Computed values

1. monolayer MoS2, after adsorbing 5.7 H per nm², reaction 1/2 H2(g) → H(surface), 1.40 nm² cell: RPBE//r²SCAN+rVV10 (remark: not checked against measurements; a rebuilt layer, which a real surface needn't reach; its electronic state is in doubt) coverage-averaged reaction energy, 0 → this coverage 1.11 eV, avg. reaction energy, initial coverage 2.9 nm⁻², final coverage as stated 1.05 eV
2. initially bare ZrN(100), after adsorbing 4.8 S per nm², reaction H2S(g) → S(surface) + H2(g), 0.84 nm² cell: rev-vdW-DF2//r²SCAN+rVV10 (remark: not checked against measurements; a rebuilt layer, which a real surface needn't reach) coverage-averaged reaction energy, 0 → this coverage -1.34 eV
3. reorganized form of the bare monoclinic ZrO2 (001) facet after HCl adsorption to a coverage of 0.9 nm⁻², reaction HCl(g) → HCl(surface, split or whole), 1.07 nm² supercell: rev-vdW-DF2//r²SCAN+rVV10 (remark: not checked against measurements) coverage-averaged reaction energy, 0 → this coverage -2.56 eV
4. initially bare Ag(111), after adsorbing 1.2 N per nm², reaction 1/2 N2(g) → N(surface), 0.86 nm² cell: rev-vdW-DF2//r²SCAN+rVV10 (remark: r2SCAN+rVV10 missed its lab check) coverage-averaged reaction energy, 0 → this coverage 2.87 eV
5. initially bare β-Si3N4(10-10), after adsorbing 9.1 H per nm², reaction H(g) → H(surface), 1.32 nm² cell: rev-vdW-DF2//r²SCAN+rVV10 (remark: not checked against measurements; a rebuilt layer, which a real surface needn't reach) coverage-averaged reaction energy, 0 → this coverage -3.89 eV
6. initially bare α-Al2O3(1-102), after replacing 4.1 O per nm² by S, reaction O(surface) + H2S(g) → S(surface) + H2O(g), 1.22 nm² cell: RPBE//r²SCAN+rVV10 (remark: not checked against measurements) coverage-averaged reaction energy, 0 → this coverage 0.67 eV, avg. reaction energy, initial coverage 1.6 nm⁻², final coverage as stated 0.70 eV
7. Cl-passivated Ge(111), one Cl per top Ge, with 7.2 nm⁻² O added by adsorption, reaction 1/2 O2(g) → O(surface), 1.25 nm² supercell: r²SCAN+rVV10 (remark: this method missed its lab check on metals; a rebuilt layer, which a real surface needn't reach) coverage-averaged reaction energy, 0 → this coverage -2.27 eV, avg. reaction energy, initial coverage 2.4 nm⁻², final coverage as stated -2.41 eV
8. Si(100)-(2×1), with one Br on each dimer atom, after replacing 6.8 Br per nm² by F, reaction Br(surface) + HF(g) → F(surface) + HBr(g), 1.18 nm² cell: r²SCAN+rVV10 (remark: this method missed its lab check on metals) coverage-averaged reaction energy, 0 → this coverage -0.12 eV, avg. reaction energy, initial coverage 5.1 nm⁻², final coverage as stated -0.09 eV
9. hydroxylated MgO(111) with 3.3 of its 13.1 bridging OH groups per nm² replaced by F, reaction OH(surface) + HF(g) → F(surface) + H2O(g), 0.92 nm² supercell: rev-vdW-DF2//r²SCAN+rVV10 (remark: not checked against measurements) coverage-averaged reaction energy, 0 → this coverage -0.89 eV, avg. reaction energy, initial coverage 1.1 nm⁻², final coverage as stated -0.87 eV
10. H-capped 4H-SiC(000-1) with 6.1 H per nm² swapped for I (one H on every top C before exchange), reaction H(surface) + HI(g) → I(surface) + H2(g), 0.98 nm² supercell: HSE06//r²SCAN+rVV10 (remark: r2SCAN+rVV10 missed its lab check on metals; on the hexagonally stacked one of this polytype's two terraces) coverage-averaged reaction energy, 0 → this coverage 1.14 eV, avg. reaction energy, initial coverage 3.1 nm⁻², final coverage as stated 1.64 eV
11. iridium (100) surface, bare before adsorption, with 0.9 × 10¹⁴ Br atoms/cm² adsorbed, reaction HBr(g) → Br(surface) + 1/2 H2(g), 1.18 nm² supercell: rev-vdW-DF2//r²SCAN+rVV10 (remark: r2SCAN+rVV10 missed its lab check) coverage-averaged reaction energy, 0 → this coverage -1.59 eV
12. gold (100) surface, bare before adsorption, with 3.0 × 10¹⁴ S atoms/cm² adsorbed, reaction S(g) → S(surface), 1.34 nm² supercell: r²SCAN+rVV10 (remark: this method missed its lab check) coverage-averaged reaction energy, 0 → this coverage -3.96 eV
13. initially bare tetragonal SrTiO3(001), SrO-ended, after replacing 14.9 O per nm² by S, reaction O(surface) + 1/2 S2(g) → S(surface) + 1/2 O2(g), 1.21 nm² supercell: RPBE//r²SCAN+rVV10 (remark: not checked against measurements; a rebuilt layer, which a real surface needn't reach; the slab may be too thin) coverage-averaged reaction energy, 0 → this coverage 1.83 eV
14. N-covered CoSi2(111), Si-Co-Si trilayer terminated (3.6 N per nm², starting from the bare surface), reaction 1/2 N2(g) → N(surface), 1.10 nm² supercell: r²SCAN+rVV10 (remark: not checked against measurements; a rebuilt layer, which a real surface needn't reach; this coverage is unstable against its neighbours, or a lower structure was missed) coverage-averaged reaction energy, 0 → this coverage -0.50 eV, avg. reaction energy, initial coverage 0.9 nm⁻², final coverage as stated -0.67 eV
15. rhodium (111) surface, bare before adsorption, with 12.1 × 10¹⁴ N atoms/cm² adsorbed, reaction NH3(g) → N(surface) + 3/2 H2(g), 0.75 nm² supercell: RPBE//r²SCAN+rVV10 (remark: r2SCAN+rVV10 missed its lab check; a rebuilt layer, which a real surface needn't reach; r2SCAN+rVV10's magnetism here may be an artefact) coverage-averaged reaction energy, 0 → this coverage 1.59 eV
16. F-modified AlN(0001) surface (3 F per 4 top Al) after exchanging 1.0 N per nm² for 3 F each, reaction N(surface) + 3 HF(g) → 3 F(surface) + NH3(g), 1.00 nm² supercell: HSE06//r²SCAN+rVV10 (remark: not checked against measurements; a rebuilt layer, which a real surface needn't reach; the polar slab has an unscreened field) coverage-averaged reaction energy, 0 → this coverage -3.88 eV